r2SCAN+U predicts that a neutral O vacancy in NaCaMg4Cr4Si5O20(AsO4) [I-4c2] (O-rich) has a formation energy of 3.0 eV.

DFT (r2SCAN) gives the Va_Al[0] defect in tetragonal AlW₂B₂ [I-4m2] (Al-rich) a formation energy of 0.4 eV.